Computed values

Q: What does DD-r²SCAN give for technetium substituting for hafnium in monoclinic hafnium oxide (total magnetization (μB): 1 for q = -2, 0 for q = -3) (remark: one charge is never the lowest (negative U); a lower electronic state was found; such values missed their lab check)?
A: The Franck-Condon photoionization energy for electron release from charge -3 is 2.16 eV.